Simulation summary

Within HSEsol, Ag substituting for Ti (site 2 of 3) in HfTi6SiC4 (space group P-6m2) (1 in 24) is found to have a density of states within about 0.4 eV of the Fermi level of 0.310 states/eV per atom.
A (11-20)-oriented surface of Cs₂AgAuTe₂ (cesium silver gold telluride) (space group P-6m2, no. 187) (4.7 Å film) was studied in TASK, where its electron affinity equals 0.76 eV.
Within r²SCAN, the (101) surface of EuFe2Si2 (space group I4/mmm) (7.3 Å film) is found to have a work function of 4.50 eV.
Within N12-SX, λ-manganese(IV) oxide(001) (8.0 Å film) (remark: not the ground state) is found to have a net moment of 1.00 μB per atom.